Calculated properties

gaseous TeO2, name: tellurium dioxide / G0W0@ωB97X-D3(BJ)//ωB97X-D3(BJ) / binding energy of the occupied level numbered 1 from the HOMO, degenerate sets counted once: 11.0 eV
gaseous PH(NH2), name: amidohydridophosphorus / G0W0@ωB97X-D3(BJ)//ωB97X-D3(BJ) (remark: not checked against measurements; a structure keeps a stray imaginary mode) / binding energy of the occupied level numbered 1 from the HOMO, degenerate sets counted once: 7.5 eV / binding energy of the occupied level numbered 2 from the HOMO, degenerate sets counted once: 10.6 eV / binding energy of the occupied level numbered 3 from the HOMO, degenerate sets counted once: 11.0 eV / binding energy of the occupied level numbered 4 from the HOMO, degenerate sets counted once: 11.1 eV / binding energy of the occupied level numbered 5 from the HOMO, degenerate sets counted once: 12.2 eV / binding energy of the occupied level numbered 6 from the HOMO, degenerate sets counted once: 14.4 eV
gaseous ZnEt(NHMe), name: ethyl(methylamido)zinc / G0W0@ωB97X-D3(BJ)//ωB97X-D3(BJ) / binding energy of the occupied level numbered 1 from the HOMO, degenerate sets counted once: 8.2 eV
gaseous CoCp(CO)(NH3), name: ammine(carbonyl)(cyclopentadienyl)cobalt / G0W0@ωB97X-D3(BJ)//ωB97X-D3(BJ) (remark: not checked against measurements; a ground state's spin is unsure) / binding energy of the occupied level numbered 1 from the HOMO, degenerate sets counted once: 6.3 eV / binding energy of the occupied level numbered 2 from the HOMO, degenerate sets counted once: 6.7 eV / binding energy of the occupied level numbered 3 from the HOMO, degenerate sets counted once: 6.9 eV / binding energy of the occupied level numbered 4 from the HOMO, degenerate sets counted once: 7.2 eV / binding energy of the occupied level numbered 5 from the HOMO, degenerate sets counted once: 7.6 eV / binding energy of the occupied level numbered 6 from the HOMO, degenerate sets counted once: 7.9 eV